{"compound": "a-InGaZnO (In:Ga:Zn = 2:1:1)", "system": "O atom (neighbours Ga at 2.00 Å (which has 5 O), In at 2.06 Å (4 O), In at 2.27 Å (5 O), In at 2.31 Å (3 O); 2.82 Å from the defect) at an O vacancy holding one H (charge -1; as H on metal; the missing O was bonded to 4 In; nearest metals In at 1.9 Å, In at 2.4 Å, In at 2.7 Å, In at 2.9 Å and In at 3.5 Å)", "method": "LAK ΔSCF on r2SCAN geometries", "remark": "not checked against measurements; a learned potential made the glass; it may ionize in a larger cell; metals trap two of the electrons, and in HSE06 such forms are almost never as stable as charge +1; without the cell's charged background, about 0.2 eV higher per unit of positive charge", "core-level O 1s binding-energy shift (relative to its element's mean in the defect-free film) [eV]": 0.30}